silanol-terminated alpha-quartz SiO$_2$ (0001) surface (9.7 geminal OH/nm²) after a HCl uptake of 1.4 molecules/nm², 1.44 nm² cell | HSE06//r2SCAN+rVV10 | valence band maximum of the slab relative to vacuum: -9.17 eV | conduction band minimum of the slab relative to vacuum: -1.87 eV
Si(110) surface with each topmost Si atom bonded to one H atom, etch step (*Si)(*SiH)2SiH + HF(g) + H2O(g) → (*Si)(*SiH)SiHF + *SiH2 + H2O(g) (HF breaking the Si-Si chain bond, with H2O as the proton's relay), 1.25 nm² cell | r2SCAN+rVV10 (remark: its k-points omit Γ, so the gap may be too wide) | highest occupied orbital energy of the initial slab on the absolute vacuum scale: -5.31 eV | slab conduction band minimum (CBM) including surface states, relative to vacuum, before reaction: -3.23 eV | slab HOMO energy vs. vacuum after reaction, with any gas-phase product removed: -5.42 eV
β-Si$_3$N$_4$(0001) with 6.0 × 10¹⁴ OH/cm² and 6.0 × 10¹⁴ NH/cm², etch step (*N)SiF3 + HF(g) + NH3(g) → *NH + NH3(g) + SiF4(g) (HF breaking the last Si-N back bond, with NH3 as the proton's relay; once the site has reacted with 2 HF), 1.50 nm² cell | r2SCAN+rVV10 (remark: one edge is a state of the slab's back; the surface is metastable, as it has a lower form) | highest occupied orbital energy of the initial slab on the absolute vacuum scale: -6.47 eV | slab conduction band minimum (CBM) including surface states, relative to vacuum, before reaction: -1.87 eV | slab HOMO energy vs. vacuum after reaction, with any gas-phase product removed: -5.89 eV | lowest unoccupied energy level of the slab relative to vacuum after the reaction step and removal of any gaseous product: -1.27 eV
OH/H-terminated Si$_{0.5}$Ge$_{0.5}$(100) (OH on Si and H on Ge in each dimer, alternating sides of the row), etch step (*Ge)(*GeH)(*Si)Si(OH) + HF(g) + HF(g) → (*GeH)(*Si)SiF(OH) + *GeH + HF(g) (HF breaking the Si-Ge back bond, with a second HF as the proton's relay), at the Si that starts bonded to O at 1.66, Si at 2.36, Ge at 2.39 and Ge at 2.47 Å, whose 2.39 Å bond breaks, 1.22 nm² cell | r2SCAN+rVV10 (remark: its k-points omit Γ, so the gap may be too wide; one random arrangement of the alloy) | highest occupied orbital energy of the initial slab on the absolute vacuum scale: -4.72 eV | slab conduction band minimum (CBM) including surface states, relative to vacuum, before reaction: -3.24 eV | slab HOMO energy vs. vacuum after reaction, with any gas-phase product removed: -4.88 eV
amorphous HfO$_2$ with 1.7 F per nm² put in place of OH, relative to a starting surface with 6.7 OH per nm², 1.20 nm² cell | HSE06//r2SCAN+rVV10 (remark: one patch of a glass that a learned potential made) | valence band maximum of the slab relative to vacuum: -6.85 eV | conduction band minimum of the slab relative to vacuum: -1.47 eV
amorphous Al$_2$O$_3$ with 7.2 OH per 100 Å² of surface, inhibitor layer of butylamine (bound by BuNH2 + OH* → C4H10N* + H2O), 1.11 nm² cell, 0.9 molecules per nm² | r2SCAN+rVV10 (remark: one patch of a glass that a learned potential made; some protons have moved; the slab has a lower form) | highest occupied level of the slab relative to vacuum: -6.05 eV | conduction band minimum of the slab relative to vacuum: -1.65 eV
anatase TiO$_2$ (101) surface without adsorbates, etch step *Ti + *OH + HBr(g) → *Ti-Br + H2O(g) (HBr turning OH into H2O; once the site has reacted with 1 HBr), 1.16 nm² cell | r2SCAN+rVV10 | highest occupied orbital energy of the initial slab on the absolute vacuum scale: -7.30 eV | slab conduction band minimum (CBM) including surface states, relative to vacuum, before reaction: -5.30 eV | transition-state shift in the cell's outward dipole moment, referenced to the surface before the step: -0.09 e Å
hydroxylated bixbyite In2O3(111), with 3.4 bridging OH per nm², 1.78 nm² cell | HSE06//r2SCAN+rVV10 | valence band maximum of the slab relative to vacuum: -6.43 eV | conduction band minimum of the slab relative to vacuum: -3.70 eV
bare MgO(100), etch step *OH + *OH → *O + H2O(g) (H2O forming from OH and a neighbouring OH; once the site has reacted with 2 HF), 1.41 nm² cell | r2SCAN+rVV10 | slab HOMO energy vs. vacuum after reaction, with any gas-phase product removed: -5.98 eV | lowest unoccupied energy level of the slab relative to vacuum after the reaction step and removal of any gaseous product: -2.25 eV | outward dipole difference per cell, μ$_{final}$ − μ$_{initial}$, between the surfaces after and before the step, with any gaseous product desorbed: 0.09 e Å